Calculations on an H atom (neighbours Zn at 1.71 Å (which has 3 O), Zn at 1.72 Å (4 O); nearest O at 2.35 and 2.70 Å) at an O vacancy holding two H (charge +1; as two H on metals; the missing O was bonded to 4 Zn; nearest metals Zn at 1.8 Å, Zn at 1.9 Å, Zn at 2.3 Å, Zn at 2.4 Å and Zn at 3.1 Å) in amorphous ternary oxide containing indium and zinc in a mole ratio of 1 to 5 with LAK on r2SCAN geometries (remark: a learned potential made the glass; the structure isn't a minimum in HSE06; this form is never the stable one in HSE06) yield an integrated s spin density within the atom's PAW sphere of 0.117 electrons.

With DD-r2SCAN, we obtain for Ga on Si's site in α-quartz SiO2 in P3221 (in its lowest form at each charge) (remark: the supercell may bias an open shell's anisotropy; not checked against measurements) an algebraically smallest eigenvalue of Pij, the elastic dipole tensor, in the +1 charge state with EF at the valence-band edge (positive if the crystal expands) of -1.4 eV, an intermediate principal double-force moment of the defect (elastic dipole, positive = expansive), charge +1, Fermi level at the top of the valence band of 2.0 eV and a maximum principal elastic dipole, charge +1, EF − E_VBM = 0 (positive for expansion) of 3.7 eV.

With RPBE//rev-vdW-DF2, we obtain for the reaction 2 Ru(dmbd)(CO)3(g) + 3 SiCl4(g) + 4 H2(g) → Ru2Si3(s) + 4 CH3CCH(g) + 6 CO(g) + 12 HCl(g) (dmbd: 2,3-dimethylbutadiene) (remark: this method missed its lab check, putting depositions too far uphill) a reaction energy without zero-point or thermal corrections of 17.06 eV, a reaction free energy ΔG(T = 200 °C, pi = 1 bar for each gas) of 6.38 eV, a reaction free energy ΔG(T = 300 °C, pi = 1 bar for each gas) of 4.37 eV and a reaction free energy ΔG(T = 400 °C, pi = 1 bar for each gas) of 2.38 eV.

Calculations on gaseous VEtCl3 (name: trichloro(ethyl)vanadium) with binary-encounter-Bethe (BEB) theory on Hartree-Fock orbitals with an ωB97M-V threshold (remark: not checked against measurements; Hartree-Fock's electronic state may differ from DFT's) yield an electron-impact ionization rate constant (Maxwellian EEDF, Te = 2 eV) of 3.8e-16 m³/s, an electron-impact ionization rate constant (Maxwellian EEDF, Te = 3 eV) of 3.2e-15 m³/s, an electron-impact ionization rate constant (Maxwellian EEDF, Te = 5 eV) of 2.2e-14 m³/s and an electron-impact ionization rate constant (Maxwellian EEDF, Te = 10 eV) of 1.2e-13 m³/s.

With LDA, we obtain for monoclinic (P21/c) Hf0.5Zr0.5O2 with Sb on 18.8% of the cation sites and compensating vacancies on 4.69% of the O sites (stress-free, one quasi-random Hf13Zr13Sb6O61 cell) (remark: not checked against measurements) a mean electronic dielectric constant of 5.51.

With r2SCAN+rVV10, we obtain for an isolated Ru adatom on strained Ta(110) (in-plane εxx = εyy = −3%) (remark: this method missed its lab check on metal adatoms) an adatom adsorption energy, E_ads = E(slab+atom) − E(slab) − E(atom) of -6.881 eV.

Calculations on a Ti atom (bonded to 1 C at 1.87 Å and 5 N at 2.11 to 2.35 Å; bonded to the added C; in the electrode's outer plane against the amorphous HfO2) at C on O's site (2.1 Å into the amorphous HfO2 from the electrode's outer plane) in a stack of amorphous HfO2 and amorphous SiO2 between TiN(001) electrodes with 1.7 more O per nm² with LAK ΔSCF on r2SCAN geometries (remark: atoms' shifts narrowly missed their lab check; one small model of the interface; includes a wider rearrangement of the stack) yield a Ti 2p CLS vs. the same atom with the defect absent of -0.25 eV.

With r2SCAN+rVV10//rev-vdW-DF2, we obtain for *C₂H₅ → *CH₃ + *CH₂ on the Si-terminated (110) facet of Mo₃Si (remark: the same calculation in rev-vdW-DF2 missed its lab check) an Ea from the adsorbed reactant of 2.01 eV.

Calculations on the etch step (*GeH)(*Si)2SiF + HF(g) + H2O(g) → (*Si)2SiF2 + *GeH2 + H2O(g) (HF breaking the Si-Ge dimer bond, with H2O as the proton's relay) on Si0.5Ge0.5(100)-(2×1), with one H on each dimer atom (at the Si that starts bonded to F at 1.62, Si at 2.35, Si at 2.36 and Ge at 2.46 Å, whose 2.46 Å bond breaks, 1.22 nm² cell) with transition-state theory on r2SCAN+rVV10 (remark: this method missed its lab check on barriers; one random arrangement of the alloy) yield a log10(k/s⁻¹) for barrier crossing from the adsorbed state at 25 °C of -1.2, a log10(k/s⁻¹) for barrier crossing from the adsorbed state at 250 °C of 3.9 and a log10(k/s⁻¹) for barrier crossing from the adsorbed state at 600 °C of 6.6.

With LAK on r2SCAN geometries, we obtain for an O atom (bonded to 3 Ga; 3.91 Å from the defect) at an O vacancy holding two H (charge 0; as two H on metals; the missing O was bonded to 3 Ga; nearest metals Ga at 1.6 Å, Ga at 2.2 Å, Ga at 3.1 Å, Zn at 3.2 Å and Ga at 3.3 Å) in amorphous ternary oxide containing gallium and zinc in a mole ratio of 2 to 1 (remark: such values missed their lab check; a learned potential made the glass) a ¹⁷O C_Q of 5.41 MHz.

With transition-state theory on rev-vdW-DF2//r2SCAN+rVV10, we obtain for the reaction O-H* + benzaldehyde → O-(benzaldehyde·H)* on amorphous Al₂O₃ with 7.2×10¹⁴ OH/cm² (lateral cell area 1.11 nm², under 10 Pa of gas) (remark: this method missed its lab check on sticking probabilities; a higher saddle may lie on the way; no saddle was found; one patch of a glass that a learned potential made; other bonds change too; the path is probably at a poor site; the product can fall back, so it assumes a further step that takes 1 s; the slab has a lower form) a lg(r_net / s⁻¹) per site, competing pathways excluded, T = 150 °C of -7.8, a lg(r_net / s⁻¹) per site, competing pathways excluded, T = 250 °C of -9.3, a lg(r_net / s⁻¹) per site, competing pathways excluded, T = 350 °C of -10.3 and a lg(r_net / s⁻¹) per site, competing pathways excluded, T = 450 °C of -11.0.

With r2SCAN+rVV10 on rescaled rev-vdW-DF2 geometries, we obtain for P_Ti in γ-TiAl(110) (Al termination, site depth 1.3 Å) (indexed on the four-atom unit cell) (remark: the same calculation in rev-vdW-DF2 missed its lab check on pure metals; the slab may have a lower magnetic state) a formation energy of substitutional P at the Ti site relative to PH₃(g) − 3/2 H₂(g) and Ti(s) of -0.46 eV and a segregation energy relative to the equivalent site 4.2 Å below the surface (negative if this site is favored) of -0.18 eV.

With r2SCAN, we obtain for a Zn atom (bonded to 4 O; 2.91 Å from the defect) at interstitial H (charge +1; as a hydroxyl; nearest metals Zn at 2.4 Å, In at 2.5 Å, In at 2.8 Å, Ga at 2.9 Å and Zn at 2.9 Å) in amorphous In-Ga-Zn-O (In:Ga:Zn = 1:3:2) (remark: not checked against measurements; a learned potential made the glass; without the cell's charged background, about 0.2 eV higher per unit of positive charge; with the core hole its sign may differ) an initial-state Zn 1s core-level binding energy shift relative to the Zn average in the defect-free film of 0.04 eV and a defect-induced initial-state shift in the Zn 1s binding energy of the same atom of 0.04 eV.

Calculations on the reaction OH* → H* + O* on Ni/Si-terminated NiSi(010) (axes b < a < c) with harmonic transition-state theory on rev-vdW-DF2 (remark: this method missed its lab check on barriers) yield a log10 k_fwd (s⁻¹) at 200 °C of 3.5, a log10 k_fwd (s⁻¹) at 300 °C of 5.1, a log10 k_fwd (s⁻¹) at 400 °C of 6.2 and a log10(k_rev/s⁻¹) at 300 °C, per site at unit coverages of 0.8.

With r2SCAN+rVV10, we obtain for the (010) 180° domain wall in orthorhombic Pca21 HfO₂ (with the tetragonal pattern reversed and the polar layers in register, which is locally Pbca, strained across the polar axis by 0% along a and +3% along b) (remark: not checked against measurements) a computed band gap (of a single domain, on the supercell's k-mesh) of 4.90 eV, a computed band gap (with the walls, on the supercell's k-mesh) of 4.78 eV, a valence band maximum relative to that of a single domain of -0.01 eV and a conduction band minimum relative to that of a single domain of -0.13 eV.

With ωB97X-D3(BJ), we obtain for gaseous Mo(EtCp)(CO)⁻ (triplet, anion of: carbonyl(ethylcyclopentadienyl)molybdenum) (remark: a ground state's spin is unsure) a net Hirshfeld charge on the Mo atom of 0.12 e, a net Hirshfeld charge on the ethylcyclopentadienyl (EtCp) ligand of -0.58 e, a CO ligand charge (Hirshfeld) of -0.53 e, a Hirshfeld ρs(Mo) of 1.54, a Hirshfeld spin population on the ethylcyclopentadienyl ligand of 0.25 and a spin population (Hirshfeld) of coordinated CO of 0.22.

Calculations on the gas-phase dissociative electron attachment e⁻ + CCl3Br → CCl2Br⁻ + Cl with CCSD(T)//ωB97X-D3(BJ) (remark: not checked against measurements) yield a thermochemical threshold at 0 K of 0.71 eV.

Calculations on hexagonal Pd₂Si with RPBE (remark: not checked against measurements; the phonons aren't converged) yield a λe-ph of 0.369, a transport electron-phonon coupling constant λtr along a of 0.400, a transport electron-phonon coupling strength λtr for current along c of 0.446 and an ω_log of 8.23 meV.

Calculations on the surface reaction CNH₂_ads → CNH_ads + H_ads on single-crystal Ru(0001) with r2SCAN+rVV10//rev-vdW-DF2 (remark: not checked against measurements) yield a ΔE of reaction with adsorbates at infinite separation of 0.16 eV.

Calculations on the elementary step CH₃N(C)CH* + * → CH₃NCH* + C* on Rh(111) with harmonic transition-state theory on rev-vdW-DF2 (remark: this method missed its lab check on barriers) yield a log10 k_fwd (s⁻¹) at 200 °C of 5.4, a log10 k_fwd (s⁻¹) at 300 °C of 6.7, a log10 k_fwd (s⁻¹) at 400 °C of 7.6 and a log10(k_rev/s⁻¹) at 300 °C, per site at unit coverages of 2.1.

With ωB97M-V/SMD//B3LYP-D4 with no outer waters, we obtain for the aqueous equilibrium [In(H2O)6]³⁺ + C6H4N3⁻ ⇌ [In(C6H4N3)(H2O)6]²⁺ (ligand, in any protonation state: benzotriazole) (remark: this method missed its lab check; the method's mean absolute error on like measurements is 8.1 log units) a log10 of the complex formation constant at 25 °C of 9.4 and a ΔrG⦵(25 °C) of -53.6 kJ mol⁻¹.

Calculations on the gas-phase dissociative electron attachment e⁻ + Hf(tBu)(OMe)3 → Hf(OMe)3⁻ + tBu with B2GP-PLYP-D3(BJ)//ωB97X-D3(BJ) (remark: not checked against measurements) yield a thermochemical threshold at 0 K of 2.59 eV.

Calculations on silver solute at the Σ5 (310)[001] coincidence-site-lattice symmetric tilt boundary in bcc molybdenum (1 solute atom per 0.78 nm²) with r2SCAN (remark: only its sign was checked against measurements) yield a solute-induced change in the work of separation per solute atom in the Rice-Wang model, lowest-energy site on either fracture surface (negative = embrittling) of -1.80 eV and a ΔW_sep per unit area with the solute on its preferred fracture surface, at the most stable site of -0.37 J m⁻².

Calculations on [VOF₃(H₂O)₂](aq) + HF(aq) = [VOF₃(HF)(H₂O)](aq) + H₂O with ωB97M-V/SMD//B3LYP-D4 with no outer waters (remark: not checked against measurements, and ωB97M-V/SMD's mean absolute error on binding constants is 8.1 log units) yield a log_10 K (25 °C) of -3.0 and a ΔrG⦵(25 °C) of 16.9 kJ mol⁻¹.